First-principles data

Task: estimate the r2SCAN+rVV10 result for LaO(NO3) (space group Pcca).
Answer: formation energy from the elements -1.89 eV/atom